Calculated properties

Calculations on a substitutional tantalum impurity at the tungsten site in 2H-tungsten diselenide [P63/mmc, no. 194] (at the chemical-potential limit giving the lowest formation energy, Δμ(Ta) = -2.34 eV, Δμ(W) = -1.37 eV (elemental references)) with r2SCAN+rVV10 with HSE06 band edges + a hydrogenic model with r2SCAN's band mass (remark: not checked against measurements) yield an energy of formation for net charge 0 with the electron chemical potential at the VBM of 0.27 eV.

With scalar-relativistic CCSD(T), we obtain for the Sc + Sn system (two neutral atoms in free space) (vs. E_cm, classical scattering on the repulsive part of V(r), lowest state found) (remark: not checked against measurements) a transport cross-section σ_tr at E = 100 eV of 4.68 Å², a transport cross-section σ_tr at E = 300 eV of 2.77 Å², a transport cross-section σ_tr at E = 1000 eV of 1.43 Å² and a transport cross-section σ_tr at E = 3000 eV of 0.723 Å².

With RPBE//r2SCAN+rVV10, we obtain for the reaction O-SiMe3* + H2O → O-H* + SiMe3(OH) (inhibitor's displacement; following O-H* + SiMe3(NMe2) → O-SiMe3* + HNMe2; the grafted Si is bonded to one O of the surface) on hydroxylated α-Al2O3(0001), with 15.3 bridging OH per nm² (1.37 nm² cell) (remark: not checked against measurements; other bonds change too; the saddle covers only part of the step) an activation barrier relative to the adsorbed state of 1.87 eV, a transition-state energy relative to the separated reactants of 1.69 eV and an E_b,rev referenced to the adsorbed products of 2.56 eV.

With r2SCAN+rVV10, we obtain for clean GaAs(110) (1.35 nm² supercell) an E_v of the slab's upper half relative to E_vac of -5.17 eV and a conduction band minimum of the slab's upper half relative to vacuum of -4.08 eV.

Calculations on the etch reaction YF3(s) + 3 Hhfac(g) → Y(hfac)3(g) + 3 HF(g) of bulk YF3 [Pnma] with RPBE//r2SCAN+rVV10 (remark: only r2SCAN+rVV10 has a lab check's verdict) yield an overall reaction energy per removed atom of 1.60 eV.

With rev-vdW-DF2, we obtain for O2 adsorbed on Ru(0001) precovered with 0.6 cymene per nm² (1.59 nm² cell, cymene: p-cymene) (remark: this method missed its lab check on clean surfaces; an adsorbed state may be short-lived) a chemisorption or physisorption energy (negative if bound) of -2.20 eV.

With r2SCAN+rVV10, we obtain for AlMe3 adsorbed on AlN(0001), with three F for every four top Al atoms (undissociated, 1.00 molecules/nm²) (remark: the slab has an unscreened polarization field; a bond of the surface opens) a total Bader charge summed over the adsorbate atoms, net of nuclear charge of 0.18 e and a shift in the local vacuum level above the surface upon adsorption of 0.26 eV.

With B2GP-PLYP-D3(BJ)//ωB97X-D3(BJ), we obtain for the gas-phase dissociative ionization e⁻ + Ta(NtBu)F2 → TaF2 + NtBu⁺ (rearranged) + 2 e⁻ (remark: not checked against measurements; a ground state's spin is unsure) an E_th (thermochemical, 0 K) of 12.26 eV.

With r²SCAN, we obtain for an In atom (with a share of the trapped electrons; neighbours O at 2.10, 2.12, 2.15 and 2.28 Å; nearest metal In at 2.87 Å; 1.85 Å from the defect) at an O vacancy (charge 0; the missing O was bonded to 3 In; nearest metals In at 1.5 Å, In at 1.9 Å, In at 2.6 Å, In at 3.0 Å and In at 3.5 Å) in In-Ga-Zn oxide (amorphous, 10:1:1 metal atomic ratio) (remark: not checked against measurements; a learned potential made the glass; with the core hole its sign may differ) an initial-state In 1s core-level binding energy shift relative to the In average in the defect-free film of 0.35 eV and an In 1s BE shift (initial state only, same atom, defective minus pristine) of 0.34 eV.

With r²SCAN, we obtain for an H atom (of a hydroxyl; nearest O at 0.988 and 1.79 Å; its O has Ga at 1.88 Å (which has 4 O), In at 2.18 Å (5 O)) at interstitial H (charge +1; as a hydroxyl; nearest metals Ga at 2.3 Å, In at 2.8 Å, In at 2.9 Å, In at 3.2 Å and In at 3.3 Å) in amorphous InGaZnO4 with a low mass density of 5.53 g cm⁻³ (remark: such values missed their lab check, which had only other elements; a learned potential made the glass) a ²H quadrupolar coupling constant (C_Q) of 0.227 MHz and an electric field gradient asymmetry parameter of 0.10.

With PBE0-D3(BJ)//ωB97X-D3(BJ), we obtain for the gas-phase dissociative electron attachment e⁻ + SH(OMe) → S(OMe)⁻ + H (remark: not checked against measurements) an E_th (thermochemical, 0 K) of 1.58 eV.

With r²SCAN, we obtain for a-In-Zn-O (In:Zn = 1:5) containing an H_i defect (remark: a learned potential made the glass; not checked against measurements; the RPA puts such levels lower in energy; some of its traps are shallow in r2SCAN, and may ionise in a larger cell) a spread (σ) between samples of the ε(+1/-1) level, each charge at its own most stable site of 0.22 eV.

Calculations on the etch step (*Ge)(*Si)(*SiCl)GeCl + Cl2(g) → (*Si)(*SiCl)GeCl2 + *GeCl (Cl2 breaking the Ge-Ge back bond) on Si0.5Ge0.5(100)-(2×1), with one Cl on each dimer atom (at the Ge that starts bonded to Cl at 2.16, Si at 2.40, Si at 2.47 and Ge at 2.44 Å, whose 2.44 Å bond breaks, 1.22 nm² cell) with HSE06-D3(BJ)//r2SCAN+rVV10 (remark: not checked against measurements; one random arrangement of the alloy) yield an adsorption energy ΔE_ads of the unreacted species (more negative = more strongly bound) of -0.20 eV and an E(product) − E(separated reactants) of -1.20 eV.

Calculations on the gas-phase dissociative electron attachment e⁻ + HfMeF3 → HfMeF2 + F⁻ with CCSD(T)//ωB97X-D3(BJ) (remark: not checked against measurements) yield an E_th (thermochemical, 0 K) of 3.80 eV.

Calculations on the bond-cleaving attack of water, assisted by F⁻, on the Si–N bond of the Si3N4 cluster model Si(NHSiH3)2(OH)-NHSiH3 in the aqueous phase (3 additional explicit H₂O, etchant at 1 mol L⁻¹, associative reaction path) with ωB97M-V/C-PCM//B3LYP-D4 (remark: this method missed its lab check) yield a relative Gibbs energy of the post-reaction complex (25 °C, separated reactants as zero) of -19.3 kJ/mol.

Calculations on the elementary step CHCCCH2CHCO* + * → CHCH2CCCH* + CO* on Rh(211) with harmonic transition-state theory on r2SCAN+rVV10//rev-vdW-DF2 (remark: the same calculation in rev-vdW-DF2 missed its lab check on barriers; the slab's lower magnetic state isn't used) yield a lg(k_fwd/s⁻¹) at 200 °C of 8.9, a lg(k_fwd/s⁻¹) at 300 °C of 9.6, a lg(k_fwd/s⁻¹) at 400 °C of 10.2 and a common logarithm of the rate constant of the back reaction in s⁻¹ per site, at 300 °C and unit coverages of 2.5.

With RPBE, we obtain for the Si vacancy on Si-terminated ThSi2-type LaSi2(001) (ideal cut, lowest-energy termination) (remark: not checked against measurements; its lowest form is 2 × Si vacancy plus Si adatom; uses lower magnetic states in which it wasn't relaxed; this ideal face wouldn't be stable in equilibrium) an effective energy of formation at 300 °C with respect to the bulk stoichiometric crystal of -0.37 eV.

Calculations on the A-type step on the (111) surface of CoSi2 (cobalt disilicide) (fluorite structure, unreconstructed, terrace ending in a whole Si-Co-Si layer, one layer high, from the vicinal (112) surface with terraces 8.7 Å wide, second lowest-energy edge termination in PBEsol at midway chemical potentials, whose least coordinated atom is Si with 5 neighbours, stoichiometric, for the Si atom with 8 neighbours within 2.76 Å) with PBEsol yield a displacement u_⊥ from the bulk lattice site (normal to the vicinal plane, positive outwards) of 0.09 Å and an average bond length change relative to bulk of 0.6 %.

With PBE0-D3(BJ)//ωB97X-D3(BJ), we obtain for the gas-phase dissociative electron attachment e⁻ + AlMe2(OEt) → AlMe(OEt) + CH3⁻ (remark: not checked against measurements) an E_th (thermochemical, 0 K) of 3.44 eV.

With r²SCAN, we obtain for monoclinic (P21/c) ZrO2 with Dy on 18.8% of the cation sites and compensating vacancies on 4.69% of the O sites (stress-free, one quasi-random Zr26Dy6O61 cell) an ε_r^S (static, mean) of 19.3, a lowest eigenvalue of the clamped static dielectric tensor of 17.0, an ε_2^S (static, ε_1^S ≤ ε_2^S ≤ ε_3^S, principal values) of 19.9 and a highest principal static relative permittivity at constant strain of 21.0.

Calculations on the removal of one surface atom as H2O(g) on amorphous HfO2 with 5.0 HBr nm⁻² adsorbed on the clean surface (1.20 nm² supercell) with RPBE//r2SCAN+rVV10 (remark: not checked against measurements; a rebuilt layer, which a real surface needn't reach; an upper bound; one patch of a glass that a learned potential made) yield an E_removal (easiest site found, any ligands from the surface) of 0.36 eV.

With B2GP-PLYP-D3(BJ)//ωB97X-D3(BJ), we obtain for SiH3O⁻ formation via the gas-phase ion-pair process Al(OSiH3) + e → SiH3O⁻ + Al⁺ + e (remark: not checked against measurements) an E_th (thermochemical, 0 K) of 8.66 eV.

Calculations on gaseous WO2Et2⁺ (doublet, rearranged, cation of: diethyldioxotungsten) with ωB97X-D3(BJ) yield a ZPE of 3.624 eV.

With r2SCAN+rVV10, we obtain for Sm:HfO2 in the antipolar Pbca phase, 6.25 cation% Sm, with compensating V_O on 1.56% of O sites (unstressed, disorder represented by a single Hf30Sm2O63 quasirandom cell) a mean atomic charge of Sm from Bader analysis of 2.21 e, a mean atomic charge of Hf from Bader analysis of 2.73 e and a mean atomic charge of O from Bader analysis of -1.37 e.